Computed values

Compound	Space group	System	Theory	Remark	Strain-induced change in total energy [meV atom⁻¹]
Ta$_2$Se	P4/nmm	ε$_{biax}$ = -2% in the (001) plane	HSE06+D3(BJ)	doubtful	19.50